At the HSE06 on r²SCAN geometries level, an O atom (bonded to 3 Ga; 3.89 Å from the defect) at an O vacancy (charge +2; the missing O was bonded to 4 Ga; nearest metals Ga at 2.1 Å, Ga at 2.2 Å, Ga at 2.3 Å, Ga at 2.5 Å and Ga at 3.4 Å) in glassy Ga₂O₃ (remark: such values missed their lab check; a learned potential made the glass) shows a quadrupole coupling C_Q of ¹⁷O of 4.63 MHz.
According to HSE06 on r²SCAN geometries, an O atom (bonded to 3 In and 1 Ga; 3.33 Å from the defect) at an O vacancy holding one H (charge -1; as H on metal; the missing O was bonded to 4 In; nearest metals In at 2.0 Å, In at 2.3 Å, In at 2.3 Å, In at 2.3 Å and In at 3.6 Å) in amorphous In-Ga oxide (In:Ga = 3:1) (remark: such values missed their lab check; a learned potential made the glass; it may ionize in a larger cell; metals trap two of the electrons, and in HSE06 such forms are almost never as stable as charge +1) has a quadrupole coupling C_Q of ¹⁷O of -1.88 MHz.
According to LAK on r²SCAN geometries, an O atom (neighbours Ga at 1.83 Å (which has 4 O), Ga at 1.91 Å (4 O), Zn at 2.00 Å (5 O); 2.59 Å from the defect) at an O vacancy (charge 0; the missing O was bonded to 3 Ga; nearest metals Ga at 1.5 Å, Ga at 1.8 Å, Ga at 2.4 Å, Zn at 3.2 Å and Ga at 3.5 Å) in amorphous gallium zinc oxide with an atomic Ga:Zn ratio of 5:1 (remark: such values missed their lab check; a learned potential made the glass) has a quadrupole coupling C_Q of ¹⁷O of 5.69 MHz and a field-gradient asymmetry η of 0.68.
At the DFT (r2SCAN) level, an O atom (bonded to 2 Ga and 1 Zn; 3.18 Å from the defect) at an O vacancy (charge 0; the missing O was bonded to 1 Ga and 3 Zn; nearest metals Zn at 1.4 Å, Zn at 1.8 Å, Zn at 2.1 Å, Ga at 2.2 Å and Ga at 3.5 Å) in amorphous gallium zinc oxide with an atomic Ga:Zn ratio of 1:1 (remark: such values missed their lab check; a learned potential made the glass) shows a quadrupole coupling C_Q of ¹⁷O of 5.11 MHz and a field-gradient asymmetry η of 0.48.
At the DFT (r2SCAN) level, an O atom (bonded to 1 In, 1 Ga and 2 Zn; 3.32 Å from the defect) at an O vacancy holding one H (charge +1; as H on metal; the missing O was bonded to 4 Zn; nearest metals Zn at 1.9 Å, Zn at 1.9 Å, Zn at 1.9 Å, Zn at 2.2 Å and Ga at 3.4 Å) in amorphous In-Ga-Zn-O (In:Ga:Zn = 5:1:6) (remark: such values missed their lab check; a learned potential made the glass) shows a quadrupole coupling C_Q of ¹⁷O of 2.33 MHz and a field-gradient asymmetry η of 0.42.
At the HSE06 on r²SCAN geometries level, an O atom (bonded to 4 In; 3.58 Å from the defect) at interstitial H (charge -1; as a hydroxyl; nearest metals In at 2.6 Å, In at 3.0 Å, In at 3.0 Å, In at 3.3 Å and In at 3.3 Å) in amorphous indium zinc oxide with an atomic In:Zn ratio of 5:1 (remark: such values missed their lab check; a learned potential made the glass; the structure isn't a minimum in HSE06; it may ionize in a larger cell; metals trap two of the electrons, and in HSE06 such forms are almost never as stable as charge +1; includes a lasting rearrangement of the glass) shows a quadrupole coupling C_Q of ¹⁷O of 2.15 MHz.
At the DFT (r2SCAN) level, an O atom (bonded to 1 In, 1 Ga and 1 Zn; 3.07 Å from the defect) at an O vacancy with one H 2.7 Å away (charge -1; as H on metal; the missing O was bonded to 1 In and 3 Zn; the metals nearest to the vacant site are In at 1.4 Å, Zn at 2.2 Å, Zn at 2.4 Å, Zn at 3.0 Å and In at 3.2 Å) in glassy InGaZnO₄ (remark: such values missed their lab check; a learned potential made the glass; metals trap two of the electrons, and in HSE06 such forms are almost never as stable as charge +1; includes a lasting rearrangement of the glass) shows a quadrupole coupling C_Q of ¹⁷O of 6.01 MHz and a field-gradient asymmetry η of 0.31.
According to r²SCAN with semicore states, an O atom (bonded to 3 In and 1 Zn at 2.02 to 2.38 Å) in amorphous In-Ga-Zn-O (In:Ga:Zn = 3:2:1) (defect-free, quenched sample 7) (remark: such values missed their lab check; a learned potential made the glass) has a quadrupole coupling C_Q of ¹⁷O of 3.75 MHz.
At the DFT (r2SCAN) level, an O atom (bonded to 1 In, 1 Ga and 1 Zn; 2.37 Å from the defect) at an O vacancy (charge 0; the missing O was bonded to 1 In and 2 Ga; nearest metals In at 1.4 Å, Ga at 1.8 Å, Ga at 2.3 Å, In at 3.5 Å and In at 3.5 Å) in amorphous In-Ga-Zn-O (In:Ga:Zn = 3:1:1) (remark: such values missed their lab check; a learned potential made the glass; it may ionize in a larger cell; the sign means little, as η is near 1) shows a quadrupole coupling C_Q of ¹⁷O of -3.17 MHz and a field-gradient asymmetry η of 0.92.
According to r²SCAN with semicore states, an O atom (bonded to 1 In and 3 Ga at 1.91 to 2.55 Å) in amorphous In-Ga oxide (In:Ga = 1:5) (defect-free, quenched sample 5) (remark: such values missed their lab check; a learned potential made the glass) has a quadrupole coupling C_Q of ¹⁷O of 2.50 MHz.
According to LAK on r²SCAN geometries, an O atom (bonded to 3 In and 1 Zn at 2.08 to 2.24 Å) in amorphous indium zinc oxide with an atomic In:Zn ratio of 2:1 (defect-free, quenched sample 5) (remark: such values missed their lab check; a learned potential made the glass; the sign means little, as η is near 1) has a quadrupole coupling C_Q of ¹⁷O of -1.95 MHz.
At the DFT (r2SCAN) level, an O atom (bonded to 1 In and 3 Zn; 3.33 Å from the defect) at an O vacancy (charge +2; the missing O was bonded to 4 Zn; nearest metals Zn at 2.1 Å, Zn at 2.4 Å, Zn at 2.5 Å, Zn at 3.1 Å and Zn at 3.2 Å) in amorphous indium zinc oxide with an atomic In:Zn ratio of 1:5 (remark: such values missed their lab check; a learned potential made the glass; includes a lasting rearrangement of the glass) shows a quadrupole coupling C_Q of ¹⁷O of 1.37 MHz and a field-gradient asymmetry η of 0.26.
According to r²SCAN with semicore states, an O atom (bonded to 1 In and 3 Zn at 1.96 to 2.09 Å) in amorphous In-Zn oxide (In:Zn = 1:2) (defect-free, quenched sample 4) (remark: such values missed their lab check; a learned potential made the glass) has a quadrupole coupling C_Q of ¹⁷O of 1.83 MHz.
At the HSE06 on r²SCAN geometries level, an O atom (bonded to 1 In, 1 Ga and 1 Zn; 2.84 Å from the defect) at an O vacancy holding one H (charge -1; as H on metal; the missing O was bonded to 2 In, 1 Ga and 1 Zn; nearest metals Ga at 2.1 Å, In at 2.2 Å, Zn at 2.2 Å, In at 2.4 Å and Zn at 3.2 Å) in amorphous In-Ga-Zn-O (In:Ga:Zn = 1:3:2) (remark: such values missed their lab check; a learned potential made the glass; it may ionize in a larger cell; metals trap two of the electrons, and in HSE06 such forms are almost never as stable as charge +1) shows a quadrupole coupling C_Q of ¹⁷O of 3.49 MHz.
At the HSE06 on r²SCAN geometries level, an O atom (bonded to 3 In and 1 Zn; 2.87 Å from the defect) at interstitial H (charge -1; as H on metal; nearest metals In at 1.8 Å, Zn at 2.7 Å, In at 2.9 Å, In at 3.3 Å and Ga at 3.3 Å) in amorphous In-Ga-Zn-O (In:Ga:Zn = 10:1:1) (remark: such values missed their lab check; a learned potential made the glass; the structure isn't a minimum in HSE06; usually not the lowest form at this charge) shows a quadrupole coupling C_Q of ¹⁷O of 1.81 MHz.
According to LAK on r²SCAN geometries, an O atom (bonded to 3 In and 1 Ga; to 2 In and 1 Ga without the defect; 2.93 Å from the defect) at an O vacancy with one H 2.6 Å away (charge -1; as H on metal; the missing O was bonded to 3 In and 1 Ga; the metals nearest to the vacant site are In at 1.7 Å, Ga at 2.2 Å, In at 2.2 Å, Ga at 2.5 Å and Ga at 3.5 Å) in amorphous indium gallium oxide with an atomic In:Ga ratio of 2:1 (remark: such values missed their lab check; a learned potential made the glass; metals trap two of the electrons, and in HSE06 such forms are almost never as stable as charge +1) has a quadrupole coupling C_Q of ¹⁷O of 3.74 MHz.
At the r²SCAN with semicore states level, an O atom (bonded to 1 In and 3 Ga at 1.84 to 2.43 Å) in amorphous In-Ga-Zn oxide (In:Ga:Zn = 2:3:1) (defect-free, quenched sample 6) (remark: such values missed their lab check; a learned potential made the glass) shows a quadrupole coupling C_Q of ¹⁷O of -3.24 MHz.
At the HSE06 on r²SCAN geometries level, an O atom (bonded to 2 In and 2 Ga; 3.39 Å from the defect) at an O vacancy (charge 0; the missing O was bonded to 3 In and 1 Ga; nearest metals Ga at 1.6 Å, In at 1.8 Å, In at 2.6 Å, In at 2.7 Å and Ga at 3.2 Å) in amorphous In-Ga-Zn-O (In:Ga:Zn = 1:4:1) (remark: such values missed their lab check; a learned potential made the glass) shows a quadrupole coupling C_Q of ¹⁷O of -2.50 MHz.
According to LAK on r²SCAN geometries, an O atom (bonded to 1 In, 1 Ga and 1 Zn; 3.59 Å from the defect) at interstitial H (charge +1; as a hydroxyl; nearest metals In at 2.6 Å, In at 2.7 Å, Ga at 2.7 Å, In at 2.8 Å and In at 3.0 Å) in amorphous In-Ga-Zn-O (In:Ga:Zn = 2:1:2) (remark: such values missed their lab check; a learned potential made the glass) has a quadrupole coupling C_Q of ¹⁷O of 5.49 MHz.
At the HSE06 on r²SCAN geometries level, an O atom (bonded to 1 In, 1 Ga and 1 Zn; 3.13 Å from the defect) at an O vacancy with one H 3.4 Å away (charge -1; as H on metal; the missing O was bonded to 3 In and 1 Zn; the metals nearest to the vacant site are Ga at 1.6 Å, In at 1.7 Å, In at 2.4 Å, Zn at 3.0 Å and In at 3.6 Å) in amorphous In-Ga-Zn-O (In:Ga:Zn = 2:1:1) (remark: such values missed their lab check; a learned potential made the glass; metals trap two of the electrons, and in HSE06 such forms are almost never as stable as charge +1) shows a quadrupole coupling C_Q of ¹⁷O of 4.83 MHz.
According to LAK on r²SCAN geometries, an O atom (bonded to 2 In, 1 Ga and 1 Zn; 2.55 Å from the defect) at an O vacancy (charge 0; the missing O was bonded to 1 Ga and 3 Zn; nearest metals Ga at 1.6 Å, Zn at 1.7 Å, Zn at 1.9 Å, Zn at 2.4 Å and Zn at 3.4 Å) in amorphous In-Ga-Zn-O (In:Ga:Zn = 2:1:3) (remark: such values missed their lab check; a learned potential made the glass) has a quadrupole coupling C_Q of ¹⁷O of 3.10 MHz.
According to r²SCAN with semicore states, an O atom (bonded to 2 In and 1 Ga at 1.83 to 2.10 Å) in amorphous indium gallium oxide with an atomic In:Ga ratio of 1:1 (defect-free, quenched sample 6) (remark: such values missed their lab check; a learned potential made the glass) has a quadrupole coupling C_Q of ¹⁷O of 4.20 MHz.
According to HSE06 on r²SCAN geometries, an O atom (bonded to 3 Ga; to 1 In and 2 Ga without the defect; 3.00 Å from the defect) at an O vacancy (charge 0; the missing O was bonded to 3 Ga; nearest metals Ga at 1.5 Å, Ga at 1.5 Å, Ga at 2.4 Å, Ga at 3.0 Å and Ga at 3.0 Å) in amorphous indium gallium oxide with an atomic In:Ga ratio of 1:2 (remark: such values missed their lab check; a learned potential made the glass) has a quadrupole coupling C_Q of ¹⁷O of -5.58 MHz.
According to LAK on r²SCAN geometries, an O atom (bonded to 3 In; 2.78 Å from the defect) at an O vacancy holding one H (charge +1; as H on metal; the missing O was bonded to 3 In; nearest metals In at 2.1 Å, In at 2.2 Å, In at 2.9 Å, In at 3.7 Å and In at 3.7 Å) in amorphous In-Ga-Zn-O (In:Ga:Zn = 4:1:1) (remark: such values missed their lab check; a learned potential made the glass) has a quadrupole coupling C_Q of ¹⁷O of 4.34 MHz.
At the DFT (r2SCAN) level, an O atom (bonded to 3 In; 2.87 Å from the defect) at two interstitial H from a split H2 (charge 0; as one H on metal and a hydroxyl; the metals nearest to either H are In at 1.9 Å, In at 2.1 Å, In at 2.6 Å, In at 2.6 Å and In at 3.1 Å) in glassy In₂O₃ (remark: such values missed their lab check; a learned potential made the glass; includes a lasting rearrangement of the glass) shows a quadrupole coupling C_Q of ¹⁷O of 5.32 MHz and a field-gradient asymmetry η of 0.45.
According to DFT (r2SCAN), an O atom (bonded to 1 Ga and 3 Zn; 3.99 Å from the defect) at interstitial H (charge +1; as a hydroxyl; nearest metals Zn at 2.4 Å, Ga at 2.4 Å, Zn at 2.5 Å, Zn at 2.7 Å and Ga at 2.9 Å) in amorphous gallium zinc oxide with an atomic Ga:Zn ratio of 1:2 (remark: such values missed their lab check; a learned potential made the glass) has a quadrupole coupling C_Q of ¹⁷O of 1.83 MHz and a field-gradient asymmetry η of 0.52.
At the HSE06 on r²SCAN geometries level, an O atom (bonded to 1 Ga and 3 Zn; 3.77 Å from the defect) at interstitial H (charge +1; as a hydroxyl; nearest metals Ga at 2.4 Å, Ga at 2.5 Å, Zn at 2.8 Å, In at 3.4 Å and Zn at 3.5 Å) in amorphous In-Ga-Zn-O (In:Ga:Zn = 1:3:6) (remark: such values missed their lab check; a learned potential made the glass) shows a quadrupole coupling C_Q of ¹⁷O of 2.84 MHz.
According to DFT (r2SCAN), an O atom (bonded to 1 In, 2 Ga and 1 Zn; to 1 In and 2 Ga without the defect; 2.90 Å from the defect) at interstitial H (charge -1; as a hydroxyl; nearest metals Zn at 2.3 Å, Zn at 2.4 Å, Zn at 2.6 Å, Ga at 2.8 Å and Ga at 3.5 Å) in amorphous In-Ga-Zn-O (In:Ga:Zn = 1:2:1) (remark: such values missed their lab check; a learned potential made the glass; metals trap two of the electrons, and in HSE06 such forms are almost never as stable as charge +1; includes a lasting rearrangement of the glass) has a quadrupole coupling C_Q of ¹⁷O of -2.95 MHz and a field-gradient asymmetry η of 0.74.
At the DFT (r2SCAN) level, an O atom (bonded to 1 Ga and 3 Zn; 3.54 Å from the defect) at interstitial H (charge +1; as a hydroxyl; nearest metals Zn at 2.4 Å, Zn at 2.5 Å, Zn at 2.6 Å, Zn at 2.8 Å and Zn at 2.8 Å) in amorphous Ga-Zn oxide (Ga:Zn = 1:5) (remark: such values missed their lab check; a learned potential made the glass) shows a quadrupole coupling C_Q of ¹⁷O of 2.50 MHz and a field-gradient asymmetry η of 0.65.
At the DFT (r2SCAN) level, an O atom (bonded to 1 In and 3 Zn; to 1 In and 2 Zn without the defect; 3.98 Å from the defect) at interstitial H (charge -1; as a hydroxyl; nearest metals Zn at 2.3 Å, Zn at 2.4 Å, Zn at 2.5 Å, Zn at 2.5 Å and Zn at 2.5 Å) in amorphous indium zinc oxide with an atomic In:Zn ratio of 1:3 (remark: such values missed their lab check; a learned potential made the glass; it may ionize in a larger cell; metals trap two of the electrons, and in HSE06 such forms are almost never as stable as charge +1; the sign means little, as η is near 1) shows a quadrupole coupling C_Q of ¹⁷O of 2.05 MHz and a field-gradient asymmetry η of 0.99.
At the HSE06 on r²SCAN geometries level, an O atom (bonded to 2 In and 2 Zn; 3.13 Å from the defect) at interstitial H (charge -1; as H on metal; nearest metals Zn at 1.8 Å, Zn at 1.8 Å, Zn at 2.5 Å, Zn at 2.7 Å and In at 3.0 Å) in amorphous In-Ga-Zn-O (In:Ga:Zn = 1:1:2) (remark: such values missed their lab check; a learned potential made the glass; usually not the lowest form at this charge) shows a quadrupole coupling C_Q of ¹⁷O of 1.99 MHz.
According to r²SCAN with semicore states, an O atom (bonded to 3 In and 1 Zn at 2.01 to 2.24 Å) in amorphous In-Ga-Zn-O (In:Ga:Zn = 5:1:3) (defect-free, quenched sample 6) (remark: such values missed their lab check; a learned potential made the glass) has a quadrupole coupling C_Q of ¹⁷O of -2.32 MHz.